Computed values

| Crystal | Case | Functional | Remark | Ground-state intrinsic atomic orbital (IAO) charge on the aluminum atom [e] |
|---|---|---|---|---|
| a-Al2O3/(-201) β-Ga2O3 heterostructure | Al atom (bonded to 4 O at 1.80 to 1.88 Å; 1.9 Å from the defect's centre; 4.1 Å into the amorphous Al2O3 from the interface) at an O vacancy (charge +1; spin moment 1 μB; 4.4 Å into the amorphous Al2O3 from the interface) in a stack | HSE | one small model of the interface; the glass has partly ordered | 1.09 |